Task: estimate the ωB97M-V/SMD//B3LYP-D4 result for the second transition state (TS2) for breaking the Si-N bond of the Si3N4 model cluster Si(NHSiH₃)₂F-NHSiH₃ with HCl in water (3 further explicit waters, etchant at 1 mol/L, its parts already together, associative path; at this point: Si-N breaks).
Answer: Wiberg bond index (WBI) for the Si-N bond to the departing group 0.13, intrinsic atomic orbital partial charge on the central silicon atom 1.70 e and IAO-derived partial atomic charge on the N being displaced -1.00 e

Task: estimate the scalar-relativistic PBE0 result for a free pair of neutral bromine and mercury atoms (lowest electronic state found, classical scattering, repulsive part of the potential, vs. center-of-mass energy) (remark: not checked against measurements).
Answer: σMT(E = 100 eV) 5.10 Å², σMT(E = 300 eV) 3.31 Å², σMT(E = 1000 eV) 1.90 Å² and σMT(E = 3000 eV) 1.04 Å²